First-principles data

crystal & symmetry & case & functional & remark & result \\
\hline
BaAg2GeSSe3 & P1 & - & LAK & - & hole effective mass mh* harmonically averaged over directions 0.448 m_0 \\
Na2LiWO3Br3 & R3 & - & DFT (r2SCAN) & doubtful & hole effective mass mh* harmonically averaged over directions 0.966 m_0 \\
Cr2Br7Cl & Cm & - & DFT (r2SCAN) & doubtful & hole effective mass mh* harmonically averaged over directions 1.256 m_0 \\
C3H3N7S3 & P-1 & - & r2SCAN+rVV10 & doubtful & hole effective mass mh* harmonically averaged over directions 4.348 m_0 \\
Ag2TiWO6 & R3 & - & DFT (r2SCAN) & - & hole effective mass mh* harmonically averaged over directions 1.989 m_0 \\
C4H6O2Se2 & P-1 & on the lattice of C4H6O2S2 & DFT (PBEsol) & doubtful & hole effective mass mh* harmonically averaged over directions 2.536 m_0 \\
niobia & Pbam & - & DFT (PBEsol) & - & hole effective mass mh* harmonically averaged over directions 4.655 m_0 \\
Sc4Ta2O11 & P-1 & - & DFT (r2SCAN) & - & hole effective mass mh* harmonically averaged over directions 1.509 m_0 \\
In4AlP2Sb3 & C2 & +3.6% shear strain between [001] and [010] & DFT (r2SCAN) & - & hole effective mass mh* harmonically averaged over directions 0.120 m_0; energy relative to the unstrained structure 4.507 meV/atom; σ_shear 1.347 GPa \\
NaMg2AlSeS3 & Cm & - & DFT (PBEsol) & doubtful & hole effective mass mh* harmonically averaged over directions 1.588 m_0 \\
Sr2BiPO6 & Cmc21 & - & DFT (PBEsol) & doubtful & hole effective mass mh* harmonically averaged over directions 7.043 m_0 \\
C10H14O4Pt & P-1 & - & HSE06+D3(BJ) & doubtful & hole effective mass mh* harmonically averaged over directions 2.196 m_0 \\
Pb2ZnO2Cl2 & C2/m & - & DFT-LDA & - & hole effective mass mh* harmonically averaged over directions 0.944 m_0 \\
germanium(IV) selenide & P3121 & - & MS2 & - & hole effective mass mh* harmonically averaged over directions 0.794 m_0 \\
In4SiO8 & C2/m & - & DFT (r2SCAN) & doubtful & hole effective mass mh* harmonically averaged over directions 6.913 m_0 \\
scandium orthoaluminate & P63/mmc & - & DFT-LDA & - & hole effective mass mh* harmonically averaged over directions 0.830 m_0 \\